Calculated properties

According to r²SCAN+rVV10, Mg2SeI2 (R-3m) (remark: doubtful: it includes the strain energy of another functional's geometry) has a heat of formation of -1.5 eV atom⁻¹.
According to LDA, Ti4AuZnC2 (P-6m2) (remark: doubtful: it includes the strain energy of another functional's geometry) has a heat of formation of -0.7 eV atom⁻¹.